At the PET-OMat-S (machine-learned potential) level, ordered Sc$_{0.375}$In$_{0.25}$Al$_{0.375}$N [Cm] (+0.75% equibiaxial strain in (010)) shows an energy relative to the unstrained cell of 1.143 meV/atom and a mean in-plane stress, positive in tension of 2.159 GPa.

According to PET-OMAD-S+D3(BJ) (machine-learned potential), ordered In$_{0.125}$Ga$_{0.875}$Se [P3m1] (applied [1$\bar{1}$00]–[0001] shear of +1.2%) has an energy relative to the unstrained cell of 0.156 meV/atom and a shear stress of 0.174 GPa.

According to DFT (LDA), MoAg [Cmmm] (+1% [001] uniaxial strain) (remark: doubtful) has a mean Fermi velocity of 4.986 10⁵ m/s.

At the WC level, InScO3 [P63/mmc] (+0.5% biaxial strain in the (0001) plane) shows a calculated smallest direct gap of 2.232 eV.

According to rigid-ion Morse (force field), CoZnO$_2$ [P3m1] (+1.5% equibiaxial strain in (0001)) (remark: not the ground state) has an energy relative to the unstrained cell of 2.496 meV/atom and a mean in-plane stress, positive in tension of 2.164 GPa.

At the DFT-PBEsol level, Hf$_2$CoCu [P4/mmm] shows a density of 12.75 g/cm³, a mean distance to the nearest neighbour of 2.727 Å, a lattice constant a of 4.465 Å, a lattice constant c of 3.131 Å and a mean distance from the Hf site to its 8 nearest neighbours of 2.727 Å.

According to GFN1-xTB (tight binding), ordered Si$_{0.5}$Ge$_{0.5}$ [P1] (at p = 2.5 GPa) has a volume of 20.4 Å³ per atom.

At the MACE-MPA-0 (machine-learned potential) level, Mg3ZnO4 [Cmmm] shows a volume of 9.8 Å³ per atom.

At the PBEsol+D3 level, ordered GaTe$_{0.5}$Se$_{0.5}$ [P$\bar{6}$m2] (at p = 4 GPa) shows a volume of 24.7 Å³ per atom.

According to DFT (LDA), MnCoB [Fmmm] has a density of states within about 0.2 eV of the Fermi level of 0.967 states/eV per atom, a spin polarisation near the Fermi level of 15.33 % and a largest spin moment on one atom of 1.065 μB.

According to PET-OMAD-S (machine-learned potential), enargite-type Cu$_3$PSe$_4$ ((100)-plane biaxial strain: +1%, cell clamped out of plane) has an energy relative to the unstrained cell of 2.059 meV/atom and a mean in-plane stress, positive in tension of 1.613 GPa.

According to DFT-PBEsol, a two-dimensional crystal of SnMo$_2$S$_4$TeSe has a calculated band gap of 0.00 eV.

At the DFT-PBEsol level, GaAlCO [P6$_3$mc] (at the lattice parameters of InAlCO) shows a lowest optical phonon at the zone centre (negative if imaginary) of -67.68 cm⁻¹.

At the hybrid DFT (HSE06) level, Tl2PbSe3 [P-1] (on the lattice of Tl2SnSe3) shows a calculated band gap of 0.00 eV.

At the DFT (r2SCAN) level, ordered Al$_{0.5}$In$_{1.5}$O$_3$ [R32] (R3 configuration, 38% heteroatomic pairs) shows a mean electron mass of 0.24 electron masses.

At the SevenNet-l3i5 (machine-learned potential) level, NaReO$_4$ [I4$_1$/a] shows a shear modulus (Hill average) of 9.97 GPa, a Young's modulus (Hill average) of 26.21 GPa, an elastic constant C11 of 43.30 GPa, an elastic constant C12 of 9.05 GPa, an elastic constant C13 of 17.40 GPa and an elastic constant C33 of 38.41 GPa.

According to revPBE, ZrWSn$_2$Se$_4$S$_4$ [C2/m] ((100)-plane biaxial strain: +1.5%, cell clamped out of plane) (remark: doubtful: the average over energy may be far from the value at the Fermi level itself, and can even change the other way) has a density of states within about 0.4 eV of the Fermi level of 0.472 states/eV per atom.

At the DFT (LDA) level, ordered In$_{0.75}$Ga$_{0.25}$P [Amm2] (-0.75% equibiaxial strain in (001)) shows a hole mass (harmonic mean over directions) of 0.125 m_e, an energy relative to the unstrained cell of 0.951 meV/atom and a mean in-plane stress, positive in tension of -0.797 GPa.

At the PW91 level, TiVO$_4$ [Cmmm] (-1% [001] uniaxial strain) shows a net moment of 0.17 μB per atom.

At the DFT-PBEsol level, TiNbO$_4$ [Cmmm] (applied [001]–[010] shear of +1.12%) shows a density of states within about 0.2 eV of the Fermi level of 0.569 states/eV per atom, an energy relative to the unstrained cell of 0.427 meV/atom and a shear stress of 1.107 GPa.

At the DFT (r2SCAN) level, a two-dimensional crystal of SnMgO$_2$ (in-plane strain: -1%, biaxial) shows a mean electron mass of 0.67 electron masses.

At the HSE06@PBE level, GaAl2As3 [P3m1] (+2% biaxial strain in the (11-20) plane, other dimensions held) shows a calculated smallest direct gap of 1.517 eV.

At the SevenNet-l3i5 (machine-learned potential) level, InNaO [P4/mmm] shows a volume of 16.5 Å³ per atom.

According to MEAM (force field), B2 PdAl [Pm-3m] (+1% biaxial strain in the (110) plane) (remark: without LO-TO splitting) has a top optical phonon of 263 cm⁻¹.